formula, symmetry, method, static dielectric constant, experiment
Nb2O5, Cm, PBEsol, 50.4, Nb2O5 (amorphous): static permittivity 40
RuNiP4, P2_1, r2SCAN, 38.2, -